- CsTlBr4 (space group #14): r2SCAN+rVV10 G-modulus 4 GPa, elastic modulus (E) 11 GPa